{"compound": "baddeleyite-type HfO2", "system": "ruthenium substituting for hafnium, net spin 2 μB at charge 0 and 1 μB at charge -1", "method": "HSE06", "remark": "such values missed their lab check", "PL band width W(0 K) for electron capture by the 0 state [eV]": 0.53}
{"compound": "low quartz (O2Si)", "system": "interstitial oxygen, net spin 1 μB at charge -1 and 0 μB at charge -2, in a metastable form at charge -1", "method": "r²SCAN", "remark": "such values missed their lab check", "emission bandwidth at 0 K for hole capture by a center of charge -2 [eV]": 0.58}
{"compound": "β-N4Si3", "system": "gold substituting for silicon, net spin 2 μB at charge +1 and 1 μB at charge 0", "method": "HISS", "remark": "the spin is unsure; such values missed their lab check", "PL band width W(0 K) for electron capture by the +1 state [eV]": 0.59}
{"compound": "Si", "system": "vacancy paired with a substitutional indium dopant, net spin 2 μB at charge -1 and 1 μB at charge -2", "method": "HSE06", "remark": "it has rearranged away from the named sites; the spin is unsure; such values missed their lab check", "emission bandwidth at 0 K for hole capture by a center of charge -2 [eV]": 0.08}
{"compound": "alpha-Al2O3", "system": "ruthenium interstitial, net spin 1 μB at charge +3 and 0 μB at charge +2, in a metastable form at charge +2", "method": "r²SCAN", "remark": "such values missed their lab check", "PL band width W(0 K) for electron capture by the +3 state [eV]": 0.72}
{"compound": "4H-CSi", "system": "interstitial silicon, net spin 1 μB at charge +3 and 0 μB at charge +2", "method": "r²SCAN", "remark": "one charge is never the lowest (negative U); such values missed their lab check", "PL band width W(0 K) for electron capture by the +3 state [eV]": 0.38}
{"compound": "GaN", "system": "nickel substituting for gallium, net spin 3 μB at charge 0 and 2 μB at charge -1", "method": "HSE06", "remark": "such values missed their lab check", "PL band width W(0 K) for electron capture by the 0 state [eV]": 0.45, "emission bandwidth at 0 K for hole capture by a center of charge -1 [eV]": 0.43}
{"compound": "zinc-blende Si0.5Ge0.5", "space_group": "F-43m", "system": "nickel substituting for silicon, an ordered alloy, net spin 2 μB at charge 0 and 1 μB at charge -1", "method": "r²SCAN", "remark": "the same atoms are lower as another defect; the spin is unsure; such values missed their lab check", "emission bandwidth at 0 K for hole capture by a center of charge -1 [eV]": 0.09}
{"compound": "beta-Ga2O3", "system": "carbon substituting for oxygen, on the O site with 3 Ga neighbours at a mean 1.91 Å, net spin 0 μB at charge +4 and 1 μB at charge +3, in a metastable form at charge +4", "method": "HISS", "remark": "it has rearranged away from the named sites; one charge is never the lowest (negative U); an unsure charge correction; the host also self-traps holes; such values missed their lab check", "emission bandwidth at 0 K for hole capture by a center of charge +3 [eV]": 0.64}
{"compound": "monoclinic GaInO4Zn", "space_group": "P2/m", "system": "phosphorus substituting for oxygen, with its cations ordered, on the O site with 2 Ga + 2 Zn neighbours at a mean 2.03 Å, net spin 1 μB at charge 0 and 0 μB at charge -1, in a metastable form at charge -1", "method": "HISS", "remark": "one charge is never the lowest (negative U); such values missed their lab check", "emission bandwidth at 0 K for hole capture by a center of charge -1 [eV]": 0.42}
{"compound": "cubic C", "space_group": "Fd-3m", "system": "substitutional beryllium dopant, net spin 1 μB at charge -1 and 0 μB at charge -2", "method": "HISS", "remark": "such values missed their lab check", "PL band width W(0 K) for electron capture by the -1 state [eV]": 0.55, "emission bandwidth at 0 K for hole capture by a center of charge -2 [eV]": 0.50}
{"compound": "GaP", "system": "ruthenium substituting for gallium, net spin 0 μB at charge +1 and 1 μB at charge 0", "method": "HSE06", "remark": "such values missed their lab check", "PL band width W(0 K) for electron capture by the +1 state [eV]": 0.16, "emission bandwidth at 0 K for hole capture by a center of charge 0 [eV]": 0.15}